Simulation summary

We ran r2SCAN ΔSCF on r2SCAN+rVV10 geometries on a surface Ni atom (bonded to H, 6 Al and 4 Ni, and to Si of the adsorbate; level with the adsorbate-free surface's top heavy atom) beside intact adsorbed SiH3 on bare NiAl(110) (coverage 1.08 per nm²) (remark: its lab check passed, but had no case like this) and found that its BE(Ni 2p3/2) relative to the Fermi edge with single-line experimental calibration is 853.09 eV, its Ni 2p3/2 relative binding energy (substrate line set to zero) is 0.22 eV, its initial-state Ni 2p3/2 chemical shift referenced to the substrate signal is 0.29 eV and its core-hole screening contribution to the Ni 2p3/2 BE shift relative to the substrate signal is -0.07 eV.
When a surface Ni atom (bonded to 6 Si, and to Ti of the adsorbate; 1.2 Å below the adsorbate-free surface's top heavy atom; one of 2 alike) beside reacted TiCl4 (split into Cl3Ti (on Ni and Si) and Cl (on Si)) on clean NiSi(010) (Pnma setting, b the shortest axis) (θ = 0.89 nm⁻²) is calculated with r2SCAN ΔSCF on r2SCAN+rVV10 geometries (remark: its lab check passed, but had no case like this; the thin slab distorts; the surface is metastable, as it has a lower form; its calibration, in a metal, may not carry over; other products may be lower), the BE(Ni 2p3/2) relative to the Fermi edge with single-line experimental calibration is 853.24 eV.
We ran r2SCAN ΔSCF on r2SCAN+rVV10 geometries on bare Ni(100) (remark: its calibration, in a metal, may not carry over) and found that its bulk Ni 2p3/2 binding energy (interior line, referenced to the Fermi level, calibrated to one measured line) is 852.14 eV.